Simulation summary

Q: What does DFT-r2SCAN give for the (010) surface of Sr3In4Ge2 in C2/m (4.6 Å film)?
A: The surface energy is 0.73 J/m².

Task: estimate the DFT-r2SCAN result for CaCuIn (10-10) in #189 (12.7 Å thick).
Answer: surface energy 0.95 J/m²

Task: estimate the DFT-HSE06 result for Rb2Se5 (010) in #12 (17.0 Å thick).
Answer: surface energy 0.20 J/m²

Q: What does DFT-r2SCAN give for AlNiYb (10-10) in #189 (11.4 Å thick) (remark: doubtful)?
A: The surface energy is 1.40 J/m².

Task: estimate the PET-OMat-S (machine-learned potential) result for the (100) surface of CoPdSi in P4/nmm (3.5 Å film).
Answer: surface energy 1.81 J/m²

Task: estimate the GAM result for N3Y2Zr2 (001) in #12 (5.5 Å thick) (remark: doubtful: it includes the strain energy of another functional's geometry).
Answer: surface energy 1.78 J/m²

Q: What does PET-MAD-S 1.6 (machine-learned potential) give for tetragonal germanium phosphide (110) (10.0 Å thick)?
A: The surface energy is 0.54 J/m².

Q: What does DFT-PBEsol give for AuCo2Hf2 (100) in #127 (6.9 Å thick)?
A: The surface energy is 2.22 J/m².

Task: estimate the DFT-r2SCAN result for the (11-20) surface of Mg4Ir2GeSi in P-6m2 (8.4 Å film).
Answer: surface energy 1.36 J/m²

Task: estimate the MACE-MPA-0 (machine-learned potential) result for Al8Rh (100) in #139 (16.8 Å thick).
Answer: surface energy 0.92 J/m²

Task: estimate the rMS-RPBEl result for the (110) surface of TaPtAl in F-43m (6.4 Å film) (remark: doubtful: it includes the strain energy of another functional's geometry).
Answer: surface energy 2.46 J/m²

Task: estimate the DFT (LDA) result for MgO2Zn (100) in #59 (6.0 Å thick) (remark: doubtful: it includes the strain energy of another functional's geometry).
Answer: surface energy 2.35 J/m²

Q: What does DFT-PBEsol give for CdFrP (100) in #129 (9.0 Å thick)?
A: The surface energy is 0.41 J/m².

Q: What does DFT-HSE06 give for AlInSc4 (11-20) in #187 (4.9 Å thick) (remark: doubtful: it includes the strain energy of another functional's geometry)?
A: The surface energy is 1.21 J/m².

Task: estimate the HSEsol result for the (110) surface of Zr5Zn in P4/mmm (8.9 Å film) (remark: doubtful: it includes the strain energy of another functional's geometry).
Answer: surface energy 1.73 J/m²

Task: estimate the DFT-PBEsol result for Al7In6 (10-11) in #166 (9.5 Å thick).
Answer: surface energy 0.67 J/m²

Task: estimate the DFT-PBEsol result for CuErPb (10-10) in #186 (3.9 Å thick).
Answer: surface energy 1.08 J/m²

Task: estimate the DFT-PBEsol result for Cd3Hg2S2Te3 (11-20) in #160 (6.6 Å thick).
Answer: surface energy 0.24 J/m²

Q: What does HSE12s+SOC give for InMgNi (100) in #62 (8.5 Å thick) (remark: doubtful: it includes the strain energy of another functional's geometry)?
A: The surface energy is 1.11 J/m².

Q: What does DFT-HSE06 give for CuH6IrK2 (11-20) in #164 (8.4 Å thick)?
A: The surface energy is 0.34 J/m².

Task: estimate the DFT-r2SCAN result for praseodymium oxytelluride (101) in #139 (3.8 Å thick).
Answer: surface energy 0.58 J/m²

Task: estimate the r²SCAN+SOC result for AgAlY (10-10) in #189 (6.2 Å thick) (remark: doubtful: it includes the strain energy of another functional's geometry).
Answer: surface energy 1.39 J/m²

Q: What does DFT-PBEsol give for cadmium cyanamide (11-20) in #166 (15.9 Å thick)?
A: The surface energy is 0.48 J/m².

Q: What does DFT-r2SCAN give for the (101) surface of Mn3B2 in P4/mbm (5.1 Å film) (remark: doubtful: it includes the strain energy of another functional's geometry)?
A: The surface energy is 3.07 J/m².

Task: estimate the DFT-PBEsol result for LaMgSn (100) in #139 (6.8 Å thick).
Answer: surface energy 1.11 J/m²

Task: estimate the DFT-PBEsol result for Co4Ga5Rh (110) in #123 (6.1 Å thick).
Answer: surface energy 1.69 J/m²

Task: estimate the PET-MAD-S 1.6 (machine-learned potential) result for Ga5InMg6 (010) in #12 (12.9 Å thick) (remark: doubtful).
Answer: surface energy 0.71 J/m²

Q: What does DFT-PBEsol give for CoH3Sc (100) in #63 (6.9 Å thick)?
A: The surface energy is 1.78 J/m².

Q: What does DFT-HSE06 give for In4LaPd (110) in #63 (4.4 Å thick) (remark: doubtful: it includes the strain energy of another functional's geometry)?
A: The surface energy is 0.90 J/m².

Q: What does SevenNet-l3i5 (machine-learned potential) give for HfN5Ti2Zr2 (110) in #107 (4.4 Å thick)?
A: The surface energy is 1.21 J/m².

Task: estimate the MACE-MPA-0 (machine-learned potential) result for BaScSn (100) in #129 (12.4 Å thick).
Answer: surface energy 0.63 J/m²

Q: What does GAM give for CoNb (001) in #62 (10.0 Å thick) (remark: doubtful: it includes the strain energy of another functional's geometry)?
A: The surface energy is 2.73 J/m².